First-principles data

With GGA-PBE, we obtain for ordered Ba0.5Ca0.5F2 in R-3m ((11-20)-plane biaxial strain: -0.75%) a mean atomic volume of 17.4 Å^3/atom.